DFT results

Crystal  Space group  Functional  Result
C32H32N2O4Zn  C2  r2SCAN+rVV10  Vzz at the N nucleus -4.54 ×10²¹ V/m²; nitrogen electric field gradient (EFG) asymmetry parameter 0.60; magnitude of e²qQ/h at the N site 2.24 MHz; frequency of the uppermost N NQR line 2.02 MHz; Vzz at the Zn nucleus -5.71 ×10²¹ V/m²; zinc electric field gradient (EFG) asymmetry parameter 0.86
BaAg2GeSeS3  P1  r2SCAN+rVV10  bulk modulus K 45 GPa
RbBa2Mn2F11  I4/mmm  r2SCAN+U  dNN(Mn–F) 1.87 Å; dNN(Ba–F) 2.81 Å; dNN(Rb–F) 3.08 Å
C6H7BrO3  P212121  r2SCAN+rVV10  calculated smallest direct band-gap energy Eg,dir 4.40 eV